{"compound": "the aqueous equilibrium [Ni(C2H3N3)(H2O)5]²⁺ + C2H3N3 ⇌ [Ni(C2H3N3)2(H2O)4]²⁺ + H2O", "system": "ligand, in any protonation state: 1,2,4-triazole", "method": "r2SCAN-D4/SMD//B3LYP-D4 with 12 explicit outer waters", "remark": "the same calculation in ωB97M-V/SMD missed its lab check; the method's mean absolute error on like measurements is 1.9 log units", "log10 of the binding constant at 25 °C": 3.0}
{"compound": "binding of F⁻ to [RuF5(H2O)]⁻ in water to give [RuF6]²⁻ and H2O", "method": "ωB97M-V/C-PCM//B3LYP-D4 with no outer waters", "remark": "the same calculation in ωB97M-V/SMD missed its lab check", "log10 of the binding constant at 25 °C": 14.3}
{"compound": "ligand-exchange equilibrium [Bi(H2O)8]³⁺ + C3H3N2⁻ ⇄ [Bi(C3H4N2)(OH)(H2O)5]²⁺ + 2 H2O in aqueous medium", "system": "ligand, in any protonation state: imidazole", "method": "r2SCAN-D4/SMD//B3LYP-D4 with 12 explicit outer waters", "remark": "the same calculation in ωB97M-V/SMD missed its lab check; the method's mean absolute error on like measurements is 1.9 log units", "log10 of the binding constant at 25 °C": 15.7}
{"compound": "aqueous ligand substitution ([Cu(CH2N5)(H2O)] + CH2N5⁻ = [Cu(CH2N5)2]⁻ + H2O)", "system": "ligand, in any protonation state: 5-aminotetrazolate", "method": "r2SCAN-D4/SMD//B3LYP-D4 with no outer waters", "remark": "the same calculation in ωB97M-V/SMD missed its lab check; the method's mean absolute error on like measurements is 8.8 log units", "log10 of the binding constant at 25 °C": 9.5}
{"compound": "[In(H2O)6]³⁺ + NCS⁻ ⇌ [In(NCS)(H2O)5]²⁺ + H2O in water", "system": "ligand, in any protonation state: thiocyanate", "method": "ωB97M-V/C-PCM//B3LYP-D4 with no outer waters", "remark": "the same calculation in ωB97M-V/SMD missed its lab check", "log10 of the binding constant at 25 °C": 12.1}
{"compound": "the aqueous equilibrium [Cu(H2O)6]²⁺ + HS⁻ ⇌ [Cu(HS)(H2O)4]⁺ + 2 H2O", "system": "ligand, in any protonation state: sulfide", "method": "ωB97M-V/C-PCM//B3LYP-D4 with no outer waters", "remark": "the same calculation in ωB97M-V/SMD missed its lab check", "log10 of the binding constant at 25 °C": 14.3}
{"compound": "ligand exchange [Cu(C2H3N3)(H2O)2]⁺ + C2H3N3 → [Cu(C2H3N3)2(H2O)]⁺ + H2O in water", "system": "ligand, in any protonation state: 1,2,4-triazole", "method": "PBE0-D3(BJ)/SMD//B3LYP-D4 with 12 explicit outer waters", "remark": "the same calculation in ωB97M-V/SMD missed its lab check; the method's mean absolute error on like measurements is 2.2 log units; a structure keeps a stray imaginary mode", "log10 of the binding constant at 25 °C": 4.8}
{"compound": "[Fe(H2O)6]³⁺ + C6H5O⁻ ⇌ [Fe(C6H5O)(H2O)5]²⁺ + H2O in water", "system": "ligand, in any protonation state: phenolate", "method": "PBE0-D3(BJ)/SMD//B3LYP-D4 with 12 explicit outer waters", "remark": "the same calculation in ωB97M-V/SMD missed its lab check; the method's mean absolute error on like measurements is 2.2 log units; a ligand is largely a radical, so the oxidation state is only formal", "log10 of the binding constant at 25 °C": 6.1}